{"compound": "OH-terminated m-HfO2(-111) (terminal OH: 2.3 nm⁻², bridging OH: 2.3 nm⁻²)", "system": "N atom (in C4H13N2OZr; bonded to 2 C and Zr, and to Hf of the surface; one of 2 alike) of the adsorbed product of the step O-Zr(NMe2)3* + H2O → O-Zr(NMe2)2(OH)* + HNMe2 (earlier: Zr(NMe2)4 binds at O-H and loses NMe2 as HNMe2), areal coverage of 0.76 per square nanometer", "method": "r2SCAN on r2SCAN+rVV10 geometries", "remark": "the product may have lower forms", "Bader charge of N (ground state) [e]": -1.30, "Bader charge of N (with the core hole, counting its charge) [e]": -1.21, "adsorbate's gain of Bader electrons with the core hole (which overstates the charge transfer)": 0.24, "range of the initial-state N 1s shifts over the like atoms (highest less lowest) [eV]": 0.13}
{"compound": "TaN(100) (cubic, clean, distorted)", "system": "N atom (bonded to 2 C and Ta, and to Ta of the surface; N-C 1.47 Å, N-Ta 2.27 Å, N-surface Ta 2.33 Å) of intact adsorbed Ta(NMe2)5, areal coverage of 0.65 per square nanometer", "method": "r2SCAN on r2SCAN+rVV10 geometries", "remark": "the thin slab distorts; the surface is metastable, as it has a lower form; partly dissociated, with a bond stretched by over 18%", "Bader charge of N (ground state) [e]": -1.28, "Bader charge of N (with the core hole, counting its charge) [e]": -1.20, "adsorbate's gain of Bader electrons with the core hole (which overstates the charge transfer)": 0.64}
{"compound": "(101) surface of α-cristobalite SiO2 with a single-silanol density of 4.9 nm⁻²", "system": "N atom (in CH5GaN; bonded to 2 H and Ga; accepting an H bond from O) of the adsorbed product of the step O-GaMe2* + NH3 → O-GaMe(NH2)* + CH4 (earlier: GaMe3 binds at O-H and loses Me as CH4), areal coverage of 0.61 per square nanometer", "method": "r2SCAN on r2SCAN+rVV10 geometries", "remark": "the product may have lower forms", "Bader charge of N (ground state) [e]": -1.36, "Bader charge of N (with the core hole, counting its charge) [e]": -1.26, "adsorbate's gain of Bader electrons with the core hole (which overstates the charge transfer)": 0.19}
{"compound": "zinc-blende InP", "system": "N(P)–S(P) complex, charge +1, atom: N with 4 In at 2.22 to 2.27 Å, part of the defect", "method": "r2SCAN", "Bader charge of N (ground state) [e]": -1.26}
{"compound": "clean β-Si3N4(0001) surface", "system": "surface N atom (bonded to 3 Si, and to Si of the adsorbate; 0.1 Å below the adsorbate-free surface's top heavy atom) beside intact adsorbed SiH(NMe2)3, areal coverage of 0.67 per square nanometer", "method": "r2SCAN on r2SCAN+rVV10 geometries", "remark": "the surface is metastable, as it has a lower form; at best metastable, as a reacted form is lower", "Bader charge of N (ground state) [e]": -2.32, "Bader charge of N (with the core hole, counting its charge) [e]": -1.76}
{"compound": "2H-AlN", "system": "Hf(Al)–V(Al) complex, charge -2, atom: N with 3 Al at 1.78 to 1.80 Å, 2.1 Å from the defect", "method": "r2SCAN", "Bader charge of N (ground state) [e]": -2.32, "change in the Bader charge of N (from the perfect crystal) [e]": 0.08}
{"compound": "alpha-GaN", "system": "B(Ga)–Be(i) complex, charge +2, atom: N with 1 B at 1.55 Å, 1 Be at 1.86 Å and 3 Ga at 2.07 to 2.22 Å, 1.6 Å from the defect", "method": "r2SCAN", "Bader charge of N (ground state) [e]": -1.95, "change in the Bader charge of N (from the perfect crystal) [e]": -0.34}